Relaxed structures from a DFT study of amorphous Ti72W18N10; melt-quenched

They can include metastable forms, forms that only their symmetry keeps from distorting, and reference structures, such as a clean host or a free molecule. Many lattices were held, and may come from another functional. Learned potentials proposed many of the starting structures, and made any amorphous part.

A cell of the glass (14 N, 101 Ti and 25 W atoms), relaxed in PBEsol with its volume free:
140
Lattice="12.8979 0 0 0 12.8979 0 0 0 12.8979" pbc="T T T"
Ti 5.024 9.257 0.135
Ti 7.504 8.031 0.204
Ti 1.233 0.831 0.267
Ti 9.321 1.992 0.363
Ti 0.288 11.015 0.359
Ti 8.544 12.487 0.489
W 8.773 5.905 0.795
Ti 2.9 11.077 0.758
W 10.056 8.159 0.85
Ti 10.781 10.756 0.889
Ti 3.993 1.083 1.026
N 5.557 2.437 0.969
Ti 7.23 3.665 0.969
Ti 0.009 8.162 1.111
Ti 5.752 11.755 1.337
Ti 5.643 6.313 1.4
Ti 2.93 8.205 1.643
W 8.231 10.18 1.563
Ti 11.358 0.523 1.668
Ti 10.387 3.956 1.728
Ti 0.112 4.891 1.834
Ti 2.986 5.383 1.882
Ti 2.213 2.689 2.225
Ti 6.596 1.146 2.266
W 1.714 12.585 2.423
Ti 4.863 3.496 2.551
Ti 12.543 2.423 2.708
Ti 6.233 9.278 2.743
Ti 10.957 6.514 2.83
W 1.102 9.833 2.849
Ti 8.047 7.311 2.867
W 8.931 1.918 3.111
W 9.374 12.224 3.115
W 3.961 10.486 3.178
Ti 11.395 9.119 3.313
N 3.111 4.026 3.486
Ti 8.388 4.653 3.527
Ti 1.032 7.18 3.488
W 4.602 7.666 3.621
Ti 12.317 11.795 3.56
Ti 4.216 0.236 3.806
N 12.616 5.643 3.756
Ti 6.76 11.674 3.965
Ti 8.927 9.673 4.061
Ti 11.095 4.315 4.284
Ti 1.371 1.217 4.404
Ti 1.233 4.355 4.406
Ti 5.917 5.417 4.375
Ti 10.941 1.091 4.541
Ti 6.597 2.528 4.534
Ti 3.301 5.776 4.596
N 7.72 6.257 4.623
W 2.059 11.329 4.781
Ti 3.79 2.764 5.008
Ti 9.542 6.961 5.221
Ti 6.842 8.003 5.276
Ti 2.749 8.695 5.266
Ti 0.051 9.519 5.472
Ti 12.298 6.584 5.551
Ti 10.62 11.401 5.569
Ti 8.319 0.103 5.738
Ti 8.933 2.851 5.732
Ti 4.854 10.711 5.792
Ti 12.343 2.887 5.853
N 6.651 11.773 6.061
W 3.002 0.124 6.344
Ti 0.173 0.031 6.373
Ti 5.661 0.598 6.407
N 7.294 1.819 6.358
Ti 7.65 5.398 6.48
Ti 7.87 10.187 6.452
Ti 4.69 7.04 6.571
W 1.719 2.553 6.734
W 10.427 9.036 6.747
Ti 2.002 6.57 6.852
Ti 10.653 1.124 7.189
Ti 10.326 4.083 7.326
Ti 3.705 4.488 7.289
Ti 6.226 3.234 7.377
Ti 2.358 10.397 7.566
Ti 10.543 6.614 7.842
Ti 0.193 8.243 7.789
Ti 0.24 4.951 7.866
Ti 12.316 10.789 7.885
W 3.92 1.916 8.027
Ti 5.61 9.13 7.996
Ti 7.916 7.44 8.136
W 9.621 11.641 8.057
Ti 8.18 1.482 8.222
N 3.618 6.315 8.177
Ti 6.709 11.723 8.235
W 12.542 2.491 8.493
Ti 1.641 0.367 8.708
W 4.058 12.209 8.761
N 9.855 0.605 8.995
Ti 5.459 6.131 9.1
Ti 3.01 8.027 9.126
N 6.938 2.818 9.207
Ti 8.076 4.628 9.234
W 10.791 8.745 9.293
W 8.33 9.796 9.26
Ti 11.827 0.002 9.376
W 2.104 3.145 9.397
W 5.908 0.938 9.633
N 6.249 10.09 9.623
W 10.917 4.953 9.656
W 0.853 9.615 9.835
Ti 2.835 5.442 9.902
N 7.37 6.486 9.89
Ti 5.105 3.499 9.991
Ti 10.453 2.279 10.073
Ti 0.165 6.94 10.117
Ti 4.207 10.036 10.301
Ti 8.847 12.622 10.538
Ti 6.479 8.257 10.572
Ti 11.277 10.883 10.737
Ti 0.124 4.335 10.782
Ti 9.177 7.019 10.848
Ti 3.374 1.37 10.882
W 0.48 1.57 10.9
N 4.727 5.232 10.894
Ti 7.758 2.539 11.032
Ti 1.668 11.831 10.978
Ti 6.588 11.114 11.307
Ti 6.657 5.659 11.64
W 4.38 12.172 11.745
Ti 9.511 4.309 11.821
Ti 11.844 8.703 11.78
Ti 8.991 9.864 11.803
Ti 4.013 6.842 11.863
Ti 2.024 8.963 11.951
Ti 11.274 0.23 12.118
N 9.901 11.656 12.06
Ti 6.232 1.174 12.376
Ti 2.03 3.427 12.353
N 5.782 7.41 12.437
Ti 11.458 6.022 12.581
Ti 1.36 6.23 12.619
Ti 4.625 3.973 12.712
Ti 12.113 2.899 12.882

A cell of the glass (14 N, 101 Ti and 25 W atoms), relaxed in PBEsol with its volume free:
140
Lattice="12.8966 0 0 0 12.8966 0 0 0 12.8966" pbc="T T T"
N 12.252 2.556 0.012
W 1.114 1.571 0.056
Ti 10.368 3.323 0.099
Ti 6.138 12.574 0.239
N 11.132 9.002 0.452
Ti 10.778 11.34 0.494
Ti 3.817 9.931 0.6
N 7.423 10.979 0.56
Ti 8.895 9.523 0.685
Ti 11.067 1.108 0.935
W 2.463 3.567 1.077
Ti 2.407 8.076 1.09
Ti 11.173 5.522 1.179
Ti 1.923 11.895 1.184
Ti 0.052 9.778 1.345
Ti 8.054 2.28 1.554
Ti 6.508 5.071 1.615
Ti 8.639 12.292 1.656
Ti 5.177 2.38 1.79
Ti 12.786 3.231 1.872
Ti 0.917 5.862 1.908
Ti 3.83 5.614 2.068
Ti 10.83 7.944 2.113
Ti 8.118 7.335 2.187
Ti 5.148 8.129 2.245
Ti 6.564 10.46 2.313
Ti 4.154 12.188 2.39
Ti 12.461 12.522 2.395
W 9.111 4.945 2.609
Ti 2.397 1.562 2.676
N 0.913 10.967 2.752
W 6.402 0.357 3.015
Ti 10.28 2.701 3.182
Ti 9.904 10.175 3.248
Ti 2.661 9.907 3.272
Ti 0.063 7.743 3.585
W 1.781 4.249 3.723
Ti 11.833 4.929 3.746
W 2.69 7.202 3.762
Ti 7.334 3.368 3.957
Ti 8.639 0.914 4.107
Ti 12.837 2.042 4.109
Ti 4.375 3.39 4.086
Ti 1.635 12.324 4.077
W 5.356 5.955 4.175
Ti 12.599 10.177 4.218
N 3.494 11.558 4.26
W 7.949 11.365 4.405
Ti 7.802 5.996 4.731
Ti 7.503 8.823 4.676
Ti 10.967 12.291 4.747
Ti 5.378 11.111 4.786
Ti 3.95 0.608 4.915
N 11.43 3.173 4.873
Ti 10.211 7.268 5.059
Ti 4.647 8.432 5.148
Ti 0.44 6.03 5.398
Ti 9.917 4.312 5.459
Ti 6.334 1.002 5.627
Ti 2.287 2.721 5.727
W 3.31 5.647 5.695
N 7.873 4.252 5.753
W 2.066 8.304 5.98
Ti 10.721 1.631 6.058
Ti 9.949 10.016 6.08
Ti 2.905 10.84 6.091
Ti 0.353 0.571 6.156
Ti 5.911 4.037 6.338
Ti 8.323 2.444 6.532
Ti 12.67 3.563 6.508
W 12.436 8.245 6.532
Ti 8.295 12.52 6.736
Ti 6.026 6.942 6.809
Ti 0.206 10.791 6.816
N 10.441 8.123 6.983
Ti 6.713 9.999 7.014
Ti 4.241 1.877 7.474
Ti 8.377 5.145 7.526
W 10.929 12.033 7.512
Ti 8.544 8.129 7.72
Ti 5.217 12.204 7.732
Ti 2.333 12.852 7.688
Ti 1.03 6.192 7.768
Ti 10.894 6.185 7.841
Ti 4.269 9.409 7.841
W 3.635 7.072 8.111
N 5.165 3.478 8.177
Ti 3.312 4.455 8.21
Ti 10.586 3.273 8.306
Ti 6.752 2.068 8.426
W 1.767 2.271 8.419
N 7.32 6.664 8.371
W 12.322 1.162 8.481
Ti 1.395 8.866 8.632
Ti 11.161 9.389 8.586
Ti 6.12 5.109 8.823
Ti 8.595 11.081 8.786
N 7.348 9.443 8.924
Ti 9.443 0.952 8.979
N 9.679 4.872 9.114
Ti 0.205 4.034 9.427
Ti 3.006 11.038 9.405
Ti 0.229 11.368 9.549
Ti 6.213 7.85 9.677
N 12.783 9.381 9.915
Ti 5.891 10.609 9.855
W 4.173 0.533 9.952
Ti 8.621 6.369 9.964
Ti 12.28 7.389 10.063
Ti 4.966 3.041 10.187
Ti 8.435 3.496 10.189
W 1.671 6.343 10.203
Ti 6.8 0.283 10.382
Ti 10.757 12.057 10.351
W 1.661 0.815 10.524
Ti 4.178 5.808 10.476
Ti 8.673 9.088 10.483
Ti 10.887 4.991 10.739
W 3.674 8.642 10.738
Ti 11.827 1.808 11.027
Ti 2.432 3.449 11.049
W 6.531 5.19 11.393
W 1.338 9.324 11.489
Ti 11.525 9.673 11.496
Ti 8.327 11.382 11.683
Ti 3.486 11.576 11.755
Ti 9.159 0.925 11.976
N 11.067 0.113 12.066
Ti 0.023 12.089 12.137
Ti 6.617 2.432 12.272
Ti 0.16 4.388 12.307
Ti 10.182 7.385 12.27
W 7.527 7.449 12.439
Ti 6.171 9.676 12.4
Ti 3.856 1.381 12.586
W 2.447 5.962 12.56
W 4.581 4.183 12.71
Ti 8.616 5.032 12.692
W 4.903 7.145 12.688
Ti 12.794 7.398 12.749

A cell of the glass (14 N, 101 Ti and 25 W atoms), relaxed in PBEsol with its volume free:
140
Lattice="12.873 0 0 0 12.873 0 0 0 12.873" pbc="T T T"
N 10.914 7.381 0.022
Ti 5.998 2.554 0.186
N 1.39 9.153 0.173
Ti 10.809 10.845 0.362
Ti 11.379 4.035 0.457
Ti 5.83 9.707 0.457
W 8.573 2.763 0.564
Ti 1.355 4.325 0.607
Ti 1.171 11.143 0.71
Ti 3.899 12.004 0.734
Ti 3.206 9.158 0.9
Ti 6.642 4.873 1.187
Ti 12.065 6.419 1.418
Ti 8.273 10.862 1.398
Ti 7.616 7.672 1.541
Ti 10.138 8.587 1.502
Ti 12.413 12.87 1.626
W 10.614 2.058 1.737
W 5.127 6.951 1.69
W 2.117 0.896 1.825
W 2.754 6.353 1.757
N 4.41 10.431 1.928
N 12.705 4.584 2.004
Ti 0.978 8.421 2.043
Ti 7.707 0.723 2.186
Ti 3.838 3.816 2.163
W 9.019 4.8 2.208
W 5.021 1.318 2.326
Ti 0.143 2.636 2.564
Ti 12.2 10.336 2.745
Ti 10.264 12.521 2.709
W 5.857 11.622 2.795
Ti 2.653 10.878 3.121
Ti 4.681 9.004 3.349
Ti 6.813 3.281 3.361
Ti 11.181 4.437 3.473
Ti 1.132 5.232 3.481
W 9.528 6.992 3.484
W 6.748 6.317 3.713
Ti 7.287 9.24 3.66
W 2.348 2.6 3.971
Ti 12.207 7.688 4.018
W 0.825 12.588 3.968
Ti 3.667 0.318 4.148
Ti 9.131 2.012 4.067
Ti 2.405 7.852 4.092
Ti 4.113 5.789 4.327
Ti 8.373 11.904 4.298
Ti 9.896 9.409 4.471
N 10.031 0.217 4.671
Ti 11.708 1.383 4.742
N 3.066 9.841 4.778
Ti 4.866 3.057 4.901
Ti 8.671 4.879 4.895
Ti 6.475 0.723 4.981
W 0.738 9.729 5.047
Ti 11.293 11.489 5.052
Ti 4.915 10.967 5.308
Ti 12.797 3.846 5.569
Ti 5.71 7.958 5.663
Ti 10.948 6.21 5.891
W 2.464 4.096 5.976
Ti 2.354 11.599 6.045
N 4.389 4.71 6.136
Ti 8.446 7.635 6.146
Ti 1.385 1.436 6.185
W 10.337 3.4 6.164
Ti 6.291 5.269 6.189
Ti 0.994 6.704 6.249
W 7.584 2.91 6.33
Ti 7.351 10.353 6.252
Ti 3.26 8.76 6.419
Ti 9.432 0.631 6.569
Ti 4.154 1.202 6.63
Ti 11.795 8.815 6.801
W 9.728 10.561 7.03
Ti 12.471 11.968 6.986
N 6.92 8.64 7.194
N 2.726 2.523 7.335
Ti 3.646 6.162 7.44
N 12.184 6.728 7.442
Ti 11.858 1.92 7.593
W 8.951 5.388 7.596
N 2.172 7.606 7.73
Ti 4.49 3.535 7.916
Ti 1.248 9.467 7.907
Ti 5.386 12.226 7.953
Ti 11.822 4.774 8.132
W 6.235 6.954 8.149
Ti 5.34 9.636 8.087
Ti 6.712 1.536 8.339
Ti 1.438 3.664 8.407
Ti 8.105 11.951 8.636
Ti 9.346 2.612 8.662
Ti 10.657 7.352 8.691
N 4.772 1.426 8.802
W 7.136 4.182 8.821
Ti 8.147 9.065 8.811
Ti 3.129 11.164 8.836
Ti 2.76 1.15 8.859
Ti 0.725 6.857 8.984
Ti 10.815 10.454 9.17
Ti 0.59 11.792 9.283
Ti 10.425 0.2 9.423
Ti 3.295 8.036 9.422
Ti 0.102 1.498 9.949
Ti 10.035 4.896 10.104
Ti 8.128 6.602 10.085
Ti 12.487 8.993 10.117
W 5.232 5.633 10.175
Ti 2.618 5.37 10.294
Ti 5.913 8.394 10.391
Ti 5.154 2.971 10.463
Ti 6.44 11.007 10.534
Ti 4.811 0.367 10.693
Ti 0.047 4.116 10.834
Ti 7.897 1.31 10.933
Ti 2.234 2.798 10.977
Ti 10.479 2.403 11.242
Ti 1.803 9.797 11.152
W 4.156 10.401 11.187
Ti 11.939 6.478 11.346
Ti 10.187 8.508 11.289
Ti 8.964 11.474 11.263
Ti 7.729 4.119 11.353
Ti 12.159 11.908 11.398
Ti 2.11 12.74 11.408
Ti 8.055 8.941 11.938
N 5.902 4.438 12.013
W 4.038 7.51 11.957
Ti 1.56 7.149 12.231
W 6.523 6.65 12.275
N 7.378 10.815 12.415
Ti 4.038 4.796 12.599
Ti 0.256 1.784 12.69
Ti 9.954 0.326 12.815
W 3.557 1.87 12.846
Ti 9.317 6.114 12.781
Ti 12.36 8.834 12.79
Ti 6.514 12.598 12.869
